crystal & symmetry & method & bulk modulus B$_0$ [GPa] \\
\hline
Mn3 Si1 V2 & R$\bar{3}$m, no. 166 & PBEsol & 244 \\
Cd2 Co1 Ni1 & P4/mmm, no. 123 & PET-OMat-S (machine-learned potential) & 105 \\
Cu1 Mg1 Se4 Zn2 & I$\bar{4}$2m, no. 121 & PBEsol & 62 \\
K2CaSn2S4 & C2/m & PBEsol & 20 \\
Ni7 Zn1 & Fm$\bar{3}$m, no. 225 & PBEsol & 218 \\
Co5 Ni1 & P4/mmm, no. 123 & MEAM (force field) & 198 \\
MgPtCuTl & F-43m & HSE06 & 108 \\
In1 S3 Y1 & Cmc2$_1$, no. 36 & rVV10 & 38 \\
Al1 Cs1 Te2 & I4/mcm, no. 140 & SG4 & 18 \\
Hf2SnBiSb2 & Cm & MACE-MPA-0 (machine-learned potential) & 91 \\
CsRb2Ir3Te6 & Cm & PBEsol & 49 \\
Al1 Ga2 N5 Tl2 & R3m, no. 160 & PBEsol & 147 \\